Within PBE, a (11-20) slab of CuAl2SiN4 (P-6m2) (4.7 Å thick) (remark: doubtful: it includes the strain energy of another functional's geometry) is found to have a surface energy of 1.79 J/m2.
A (100) slab of RuNiGe2 (P21) (14.1 Å thick) was studied in LDA (remark: doubtful: it includes the strain energy of another functional's geometry), where its surface energy equals 1.83 J/m2.
Within PBE, a (010) slab of Ag2CuSn (P21/m) (9.3 Å thick) is found to have a surface energy of 0.63 J/m2.
A (010) slab of ordered TiNiGe0.5Si0.5 (P21/m) (3.7 Å thick) was studied in LDA (remark: doubtful: it includes the strain energy of another functional's geometry), where its surface energy equals 2.53 J/m2.
Experimentally, In (I4/mmm) has a mean surface energy of 0.63 J/m² (generally measured just below the melting point). A (001) slab of body-centered tetragonal indium (11.4 Å thick) was studied in r²SCAN (remark: doubtful: it includes the strain energy of another functional's geometry), where its surface energy equals 0.49 J/m2.
A (10-10) slab of Ta2NbC3 (P-3m1) (5.4 Å thick) was studied in LDA, where its surface energy equals 3.87 J/m2.
The (11-20) surface of Al3PAs2 (P3m1) (7.9 Å film) was studied in PET-OMAD-S (machine-learned potential), where its surface energy equals 0.84 J/m2.
Experimentally, TiC (Fm-3m) has a mean surface energy of 1.19 J/m² (face). A (001) slab of rock-salt titanium carbide (6.5 Å thick) was studied in MEAM (force field), where its surface energy equals 2.96 J/m2.
Within LDA, the (100) surface of Ni2AlAs (Pmn21) (10.6 Å film) is found to have a surface energy of 1.89 J/m2.
Within LDA, a (010) slab of Ti3Cr3S (Cm) (11.4 Å thick) (remark: doubtful) is found to have a surface energy of 1.69 J/m2.
Within PBE, a (10-10) slab of Sc2AlN3 (P-3m1) (10.8 Å thick) is found to have a surface energy of 2.92 J/m2.
Within LDA, a (110) slab of TaRu2Al (P4/mmm) (8.7 Å thick) (remark: doubtful: it includes the strain energy of another functional's geometry) is found to have a surface energy of 2.78 J/m2.
Within PBE, the (100) surface of WMo4 (C2/m) (19.4 Å film) is found to have a surface energy of 2.95 J/m2.
The (11-20) surface of ZnGeN2 (R3m) (6.4 Å film) was studied in PBEsol, where its surface energy equals 1.30 J/m2.
Within PBEsol, a (10-10) slab of HfMoP (P-62m) (6.0 Å thick) (remark: doubtful: it includes the strain energy of another functional's geometry) is found to have a surface energy of 2.60 J/m2.
Within EAM (force field), a (001) slab of Mg2Ag5 (C2/m) (19.8 Å thick) is found to have a surface energy of 0.91 J/m2.
A (110) slab of LuReNiAl (F-43m) (8.9 Å thick) was studied in PBE+rVV10L (remark: doubtful: it includes the strain energy of another functional's geometry), where its surface energy equals 1.37 J/m2.
Within WC, the (100) surface of MnP-type ZrTe (Pnma) (11.1 Å film) (remark: doubtful: it includes the strain energy of another functional's geometry) is found to have a surface energy of 1.49 J/m2.
A (110) slab of NiCu (Pm-3m) (8.0 Å thick) was studied in MEAM (force field), where its surface energy equals 0.98 J/m2.
Within PET-OMat-S (machine-learned potential), a (11-20) slab of ordered Ga0.5Al0.5Sb (R3m) (8.8 Å thick) is found to have a surface energy of 0.50 J/m2.
Within PET-OMAD-S (machine-learned potential), a (111) slab of cuprite cuprous oxide (10.0 Å thick) is found to have a surface energy of 0.85 J/m2.
Within SevenNet-0 (machine-learned potential), a (100) slab of Ag2S (silver sulfide) (Cmcm) (9.2 Å thick) is found to have a surface energy of 0.14 J/m2.
A (100) slab of FePd2Ni4 (C2/m) (8.5 Å thick) was studied in PET-OMat-S (machine-learned potential), where its surface energy equals 2.02 J/m2.
A (110) slab of NaCl-type barium telluride (19.7 Å thick) was studied in RPBE+D3 (remark: doubtful: it includes the strain energy of another functional's geometry), where its surface energy equals 0.57 J/m2.